DFT results

Q: What does r2SCAN ΔSCF on r2SCAN+rVV10 geometries give for a surface Ir atom (bonded to 9 Ir, and to Mg of the adsorbate; level with the adsorbate-free surface's top heavy atom; one of 3 alike) beside reacted MgCp2 (split into C5H5Mg (on Ir) and C5H5 (on Ir)) on clean Ir(111) (surface coverage 0.98 nm⁻²) (remark: its lab check passed, but had no case like this; other products may be lower)?
A: The core-level Ir 4f7/2 binding energy (from the Fermi level, calibrated to one measured line) is 60.30 eV, the core-level Ir 4f7/2 binding-energy shift (relative to the substrate's own line) is -0.51 eV, the initial-state part of the Ir 4f7/2 shift (relative to the substrate's own line) is -0.54 eV and the final-state (screening) part of the Ir 4f7/2 shift (relative to the substrate's own line) is 0.03 eV.